Calculated properties

[DD-RSH-CAM] Mg3(BO3)2 (Pnnm), Cl on O's site, site 8h at 0.2 0.7 0.36: (+/−) level relative to the valence band maximum = 6.80 eV, (+/−) level's depth below the conduction band minimum = 2.90 eV
[HSE06] Na2B12I12 (#2), point defect V_{B}: (+/0) level relative to the valence band maximum = 0.71 eV, (+/0) level's depth below the conduction band minimum = 1.99 eV, (0/−) level relative to the valence band maximum = 1.39 eV, (0/−) level's depth below the conduction band minimum = 1.31 eV
[HSE06] K2TiO3 (Cmcm), F on O's site, site 8e at 0.37 0 0: (+/0) level relative to the valence band maximum = 4.50 eV, (+/0) level's depth below the conduction band minimum = 0.70 eV
[r²SCAN] 4H-carborundum (#186), V_{C}–Sc_{Si}: (+/0) level relative to the valence band maximum = 1.13 eV, (0/−) level relative to the valence band maximum = 1.69 eV, (−/2−) level relative to the valence band maximum = 2.29 eV
[HSE06] InAl7N8 (Cm), N vacancy, site 4b at 0.03 0.27 0.19 (remark: further charges may be stable): (3+/2+) level relative to the valence band maximum = 0.21 eV, (3+/2+) level's depth below the conduction band minimum = 4.34 eV, (2+/+) level relative to the valence band maximum = 0.40 eV, (2+/+) level's depth below the conduction band minimum = 4.15 eV, (+/0) level relative to the valence band maximum = 3.78 eV, (+/0) level's depth below the conduction band minimum = 0.77 eV
[HSE06] GaAl3N4 (Pm), Ga vacancy: (3+/0) level relative to the valence band maximum = 1.00 eV, (3+/0) level's depth below the conduction band minimum = 3.93 eV, (0/−) level relative to the valence band maximum = 2.00 eV, (0/−) level's depth below the conduction band minimum = 2.93 eV, (−/2−) level relative to the valence band maximum = 2.38 eV, (−/2−) level's depth below the conduction band minimum = 2.55 eV
[HSE06] CdZn4Se5 (#119), point defect In_{Cd}: (+/0) level relative to the valence band maximum = 2.09 eV, (+/0) level's depth below the conduction band minimum = 0.02 eV
[PBE0] monoclinic hafnium(IV) oxide (#14), point defect Ba_{Hf} (remark: the host may rearrange around Ba_Hf(0)): (0/2−) level relative to the valence band maximum = 1.95 eV
[DD-RSH-CAM] tetragonal perovskite strontium zirconium trioxide, point defect V_{O}, site 4a: 0 0 0.25 (remark: further charges may be stable; The perfect crystal gains by a distortion that a defect or a carrier set off in another calculation, so it is probably unstable at 0 K, and these numbers are for the undistorted form): (2+/+) level relative to the valence band maximum = 4.48 eV, (2+/+) level's depth below the conduction band minimum = 2.01 eV, (+/0) level relative to the valence band maximum = 5.09 eV, (+/0) level's depth below the conduction band minimum = 1.39 eV
[HSE06] rocksalt calcium monosulfide, point defect P_{S}: (3+/+) level relative to the valence band maximum = 0.50 eV, (3+/+) level's depth below the conduction band minimum = 2.92 eV, (+/0) level relative to the valence band maximum = 0.53 eV, (+/0) level's depth below the conduction band minimum = 2.89 eV, (0/−) level relative to the valence band maximum = 1.41 eV, (0/−) level's depth below the conduction band minimum = 2.00 eV
[HSE06] Sr3GaN3 (P63/m), Sr vacancy: (3+/2+) level relative to the valence band maximum = 0.09 eV, (3+/2+) level's depth below the conduction band minimum = 1.33 eV
[HSE06] Zn2GaPN4 (#82), point defect N_{Ga}: (−/2−) level relative to the valence band maximum = 3.64 eV, (−/2−) level's depth below the conduction band minimum = 0.24 eV
[r2SCAN with HSE06 band edges] Y3CuGeSe7 (#173), point defect V_{Y} (remark: further charges may be stable): (+/2−) level relative to the valence band maximum = 0.46 eV, (+/2−) level's depth below the conduction band minimum = 1.60 eV, (2−/3−) level relative to the valence band maximum = 1.02 eV, (2−/3−) level's depth below the conduction band minimum = 1.04 eV
[DD-RSH-CAM] HfGeO4 (I41/a), interstitial Ge: (4+/2+) level relative to the valence band maximum = 4.35 eV, (4+/2+) level's depth below the conduction band minimum = 3.28 eV, (2+/+) level relative to the valence band maximum = 4.94 eV, (2+/+) level's depth below the conduction band minimum = 2.69 eV, (+/0) level relative to the valence band maximum = 5.00 eV, (+/0) level's depth below the conduction band minimum = 2.62 eV
[HSE06] Al4Sb3As (#215), point defect C_{Sb}: (0/−) level relative to the valence band maximum = 0.06 eV, (0/−) level's depth below the conduction band minimum = 1.38 eV
[r2SCAN with HSE06 band edges] post-perovskite magnesium metagermanate, point defect V_{Ge} (remark: further charges may be stable): (3−/4−) level relative to the valence band maximum = 2.48 eV, (3−/4−) level's depth below the conduction band minimum = 2.25 eV